aqueous cleavage of the Ge-O bond of Ge(GeH3)(OH)2-OGeH3 (a cluster model of germanium's native oxide) by acid hydrolysis with H3O⁺, 3 extra explicit H2O, [etchant] = 1 M, associative pathway
functional: ωB97M-V/C-PCM//B3LYP-D4
remark: this method missed its lab check; probably too high, as the hydronium must stay beside the bond
ΔGRC relative to isolated reactants (T = 25 °C): 17.4 kJ mol⁻¹
Gibbs energy of activation for TS1 measured from the separated reactants (Ge-O formation and H transfer, 25 °C): 39.7 kJ mol⁻¹
ΔG of the adduct intermediate with respect to the separate reactants at 25 °C: 37.3 kJ mol⁻¹
Gibbs energy of the Ge–O cleavage/H-transfer transition state TS2 at 25 °C relative to the reactants at infinite separation: 43.8 kJ mol⁻¹
product-complex free energy at 25 °C, referenced to the free reactants: 36.2 kJ mol⁻¹

H3O⁺-assisted hydrolysis of Si(CH3)(OH)2–OSiH3 (a cluster mimicking low-k organosilica) at the Si–O bond in water, 1 extra explicit H2O, 1 M etchant, associative mechanism
functional: ωB97M-V/SMD//B3LYP-D4
remark: this method missed its lab check; with so few waters the separated reactants lie too high, so the etchant seems too reactive
ΔGRC relative to isolated reactants (T = 25 °C): 21.5 kJ mol⁻¹
Gibbs energy of activation for TS1 measured from the separated reactants (Si-O formation and H transfer, 25 °C): 74.2 kJ mol⁻¹
ΔG of the adduct intermediate with respect to the separate reactants at 25 °C: 74.0 kJ mol⁻¹
Gibbs energy of the Si–O cleavage/H-transfer transition state TS2 at 25 °C relative to the reactants at infinite separation: 77.6 kJ mol⁻¹
product-complex free energy at 25 °C, referenced to the free reactants: 43.9 kJ mol⁻¹

aqueous cleavage of the Si-N bond of Si(OPO(OH)2)(OH)2-NHSiH3 (a cluster model of nitride in phosphoric acid) by H2F3⁻, 3 extra explicit H2O, [etchant] = 1 M, associative pathway
functional: LC-ωPBE-D3(BJ)/SMD//B3LYP-D4
remark: this method missed its lab check
ΔGRC relative to isolated reactants (T = 25 °C): -14.1 kJ mol⁻¹
Gibbs energy of activation for TS1 measured from the separated reactants (Si-F formation and H transfer, 25 °C): 8.6 kJ mol⁻¹
ΔG of the adduct intermediate with respect to the separate reactants at 25 °C: -42.4 kJ mol⁻¹
ΔG‡(TS2) with respect to the separated reactants for Si–N bond scission at 25 °C: -33.7 kJ mol⁻¹
product-complex free energy at 25 °C, referenced to the free reactants: -82.0 kJ mol⁻¹

acetic-acid-mediated cleavage of the Si-N bond of SiF3-N(SiH3)2 in water (cluster model of silicon nitride), 3 extra explicit H2O, [etchant] = 1 M, associative pathway
functional: ωB97M-V/SMD//B3LYP-D4
remark: this method missed its lab check
ΔGRC relative to isolated reactants (T = 25 °C): 28.2 kJ mol⁻¹
ΔG(INT1, adduct) at 25 °C relative to separated reactants: 11.9 kJ mol⁻¹
free energy of intermediate 2 (an adduct) with respect to the isolated reactants at 25 °C: 11.1 kJ mol⁻¹
relative free energy of TS3 (2 H transfers, 25 °C, isolated reactants = 0): 47.1 kJ mol⁻¹
free energy of adduct intermediate IM3 with respect to the isolated reactants at 25 °C: 11.2 kJ mol⁻¹
Gibbs energy of the fourth transition state relative to the separated reactants (Si-O forms and 3 H transfers, 25 °C): 36.0 kJ/mol

GeH2(GeH3)-GeH3 + F⁻ reaction in water (Ge-Ge cleavage, Ge cluster model), 4 extra explicit H2O, [etchant] = 1 M, direct route, no adduct
functional: PBE0-D3(BJ)/SMD//B3LYP-D4
remark: this method missed its lab check
ΔGRC relative to isolated reactants (T = 25 °C): 20.5 kJ mol⁻¹
ΔG(INT1) relative to the separated reactants, bond broken with a new group on the center, 25 °C: 136.8 kJ mol⁻¹
second-intermediate free energy referenced to the free reactants (bond broken, entering group bonded to the centre, 25 °C): 143.7 kJ mol⁻¹
relative Gibbs energy of the third transition state (hydrogen transfer, 25 °C, separated reactants = 0): 159.4 kJ mol⁻¹
product-complex free energy at 25 °C, referenced to the free reactants: 73.9 kJ mol⁻¹

aqueous reaction Sc(OH)2(H2O)-OSi(OH)3 + H3PO4 (Sc–O cleavage, Sc silicate cluster model), 3 additional explicit H₂O, etchant at 1 mol L⁻¹, path starting with binding of the new group at the metal center
functional: LC-ωPBE-D3(BJ)/SMD//B3LYP-D4
remark: this method missed its lab check; includes the metal's uptake of water; the metal may hold too few waters; forms with a further bridge, which can be much lower, were left out
ΔGRC relative to isolated reactants (T = 25 °C): -86.5 kJ mol⁻¹
G_rel of the 1st TS (forming Sc–O bond, 25 °C, zero at separated reactants): -64.5 kJ mol⁻¹
free energy of intermediate 1 (bond not yet cleaved, new ligand other than water bound to the metal) at 25 °C with respect to the separated reactants: -118.9 kJ mol⁻¹
G_rel of the 2nd TS (H transfer, 25 °C, reference: reactants at infinite separation): -79.5 kJ mol⁻¹
relative free energy of the bond-intact second intermediate bearing a new non-aqua ligand on the metal (25 °C, sum of isolated reactants set to zero): -82.6 kJ mol⁻¹
relative Gibbs energy of TS3 (Sc-O scission, 25 °C, separated reactants = 0): -69.0 kJ mol⁻¹

aqueous cleavage of the Si-As bond of SiH2(OH)-AsH2 (a cluster model of arsenic-doped silicon) by F⁻ with NH4⁺, 3 additional explicit water molecules, 1 M preassociated etchant, associative pathway
functional: PBE0-D3(BJ)/SMD//B3LYP-D4
remark: this method missed its lab check
ΔGRC relative to isolated reactants (T = 25 °C): 14.9 kJ mol⁻¹
G_rel of the 1st TS (forming Si–F bond, 25 °C, zero at separated reactants): 40.9 kJ mol⁻¹
ΔG(INT1, adduct) at 25 °C relative to separated reactants: 28.6 kJ mol⁻¹
ΔG‡(TS2) with respect to the separated reactants for Si–As bond scission at 25 °C: 36.6 kJ mol⁻¹
second-intermediate free energy referenced to the free reactants (bond broken, entering group bonded to the centre, 25 °C): 22.7 kJ mol⁻¹
relative Gibbs energy of the third transition state (hydrogen transfer, 25 °C, separated reactants = 0): 23.3 kJ mol⁻¹

Si-O bond breaking by acid hydrolysis (H3O⁺, aqueous) in the Si(OSiH3)2(OH)-OH cluster model of SiO2, 3 extra explicit H2O, [etchant] = 1 M, associative pathway
functional: r2SCAN-D4/SMD//B3LYP-D4
remark: this method missed its lab check; probably too high, as the hydronium must stay beside the bond
ΔGRC relative to isolated reactants (T = 25 °C): 29.8 kJ mol⁻¹
G_rel of the 1st TS (forming Si–O bond, 25 °C, zero at separated reactants): 73.1 kJ mol⁻¹
ΔG of the adduct intermediate with respect to the separate reactants at 25 °C: 66.6 kJ mol⁻¹
ΔG‡(TS2) with respect to the separated reactants for Si–O bond scission at 25 °C: 70.8 kJ mol⁻¹
product-complex free energy at 25 °C, referenced to the free reactants: 30.5 kJ mol⁻¹

Ge-H scission in the germanium cluster model GeH2(GeH3)-H by H2O, assisted by NH3, in water, 3 extra explicit H2O, [etchant] = 1 M, direct route, no adduct
functional: ωB97M-V/C-PCM//B3LYP-D4
remark: this method missed its lab check
ΔGRC relative to isolated reactants (T = 25 °C): 41.8 kJ mol⁻¹
relative Gibbs free energy of the TS for Ge–O formation, Ge–H cleavage and H transfer at 25 °C (separated reactants = 0): 159.4 kJ mol⁻¹
product-complex free energy at 25 °C, referenced to the free reactants: 35.2 kJ mol⁻¹

aqueous oxidation of the Si-H bond of SiH(NH2)2-H (a cluster model of H-rich nitride or polysilazane) by H2O2, extra explicit H2O: 3, etchant: 1 mol/L, reaction type: multistep oxidation
functional: ωB97M-V/SMD//B3LYP-D4
remark: this method missed its lab check
ΔGRC relative to isolated reactants (T = 25 °C): 21.1 kJ mol⁻¹
G(TS1) − ΣG(isolated reactants) at 25 °C (Si–O bond formation and 2 H transfers): 66.7 kJ mol⁻¹
ΔG(INT1, adduct) at 25 °C relative to separated reactants: 51.8 kJ mol⁻¹
free energy of intermediate 2 (an adduct) with respect to the isolated reactants at 25 °C: -8.1 kJ mol⁻¹
TS3 free energy relative to the reactants at infinite separation (Si-O bond-forming step with H transfer, T = 25 °C): 44.0 kJ mol⁻¹
free energy of adduct intermediate IM3 with respect to the isolated reactants at 25 °C: 20.7 kJ mol⁻¹

the aqueous cleavage of the Si-O bond of Si(OH)3-OPO(OH)2 (a cluster model of phosphosilicate glass) by OH⁻ with N(CH3)4⁺, 3 further explicit waters, etchant at 1 mol/L, its parts already together, associative path
functional: r2SCAN-D4/SMD//B3LYP-D4
remark: this method missed its lab check
ΔGRC relative to isolated reactants (T = 25 °C): -105.3 kJ mol⁻¹
Gibbs energy of activation for TS1 measured from the separated reactants (Si-O formation and H transfer, 25 °C): -58.8 kJ mol⁻¹
ΔG of the adduct intermediate with respect to the separate reactants at 25 °C: -61.8 kJ mol⁻¹
ΔG‡(TS2) with respect to the separated reactants for Si–O bond scission at 25 °C: -53.2 kJ mol⁻¹
product-complex free energy at 25 °C, referenced to the free reactants: -104.6 kJ mol⁻¹

OH⁻-induced splitting of GeH2F-SiH3 (SiGe model cluster) at its Ge–Si bond under aqueous conditions, 3 extra explicit H2O, [etchant] = 1 M, associative pathway
functional: PBE0-D3(BJ)/SMD//B3LYP-D4
remark: this method missed its lab check
ΔGRC relative to isolated reactants (T = 25 °C): 31.4 kJ mol⁻¹
ΔG(INT1, adduct) at 25 °C relative to separated reactants: -3.1 kJ mol⁻¹
second-intermediate free energy referenced to the free reactants (bond broken, entering group bonded to the centre, 25 °C): 76.1 kJ mol⁻¹
Gibbs energy at 25 °C of the third reaction intermediate (bond broken, new group bonded to the center) minus that of the separated reactants: 82.2 kJ mol⁻¹
G(TS4) − G(separated reactants) for H transfer at 25 °C: 85.5 kJ mol⁻¹
product-complex free energy at 25 °C, referenced to the free reactants: -9.4 kJ mol⁻¹

HF-mediated Si–N bond cleavage in the Si(NH2)3-NH2 cluster model of SiN_x in water, 1 extra explicit H2O, 1 M etchant, associative mechanism
functional: ωB97M-V/SMD//B3LYP-D4
remark: this method missed its lab check
ΔGRC relative to isolated reactants (T = 25 °C): 1.1 kJ mol⁻¹
G_rel of the 1st TS (forming Si–F bond, 25 °C, zero at separated reactants): 13.7 kJ mol⁻¹
ΔG(INT1, adduct) at 25 °C relative to separated reactants: -50.2 kJ mol⁻¹
free energy of intermediate 2 (an adduct) with respect to the isolated reactants at 25 °C: -50.0 kJ mol⁻¹
ΔG‡(TS2) with respect to the separated reactants for Si–N bond scission at 25 °C: -34.7 kJ mol⁻¹
product-complex free energy at 25 °C, referenced to the free reactants: -94.6 kJ mol⁻¹

the aqueous cleavage of the Si-Ge bond of SiH3-GeH3 (a cluster model of SiGe) by F⁻ with NH4⁺, 3 further explicit waters, etchant at 1 mol/L, its parts already together, associative path
functional: ωB97M-V/C-PCM//B3LYP-D4
remark: this method missed its lab check
ΔGRC relative to isolated reactants (T = 25 °C): 45.6 kJ mol⁻¹
G_rel of the 1st TS (forming Si–F bond, 25 °C, zero at separated reactants): 66.7 kJ mol⁻¹
ΔG(INT1, adduct) at 25 °C relative to separated reactants: 45.3 kJ mol⁻¹
second-intermediate free energy referenced to the free reactants (bond broken, entering group bonded to the centre, 25 °C): 61.2 kJ mol⁻¹
Gibbs energy at 25 °C of the third reaction intermediate (bond broken, new group bonded to the center) minus that of the separated reactants: 58.8 kJ mol⁻¹
G(TS4) − G(separated reactants) for H transfer at 25 °C: 66.6 kJ mol⁻¹

the aqueous oxidation of the Ge-H bond of Ge(GeH3)3-H (a cluster model of germanium) by peracetic acid with HF, 3 further explicit waters, etchant at 1 mol/L, its parts already together, one-step oxidation
functional: ωB97M-V/SMD//B3LYP-D4
remark: this method missed its lab check
ΔGRC relative to isolated reactants (T = 25 °C): 17.8 kJ mol⁻¹
product-complex free energy at 25 °C, referenced to the free reactants: -338.9 kJ mol⁻¹

aqueous cleavage of the Ge-H bond of Ge(GeH3)3-H (a cluster model of germanium) by acid hydrolysis with H3O⁺, 3 extra explicit H2O, [etchant] = 1 M, direct route, no adduct
functional: ωB97M-V/C-PCM//B3LYP-D4
remark: this method missed its lab check
ΔGRC relative to isolated reactants (T = 25 °C): 59.5 kJ mol⁻¹
ΔGTS relative to the free reactants at 25 °C (Ge–O formed, Ge–H broken, 2 H transferred): 156.3 kJ mol⁻¹
product-complex free energy at 25 °C, referenced to the free reactants: 46.4 kJ mol⁻¹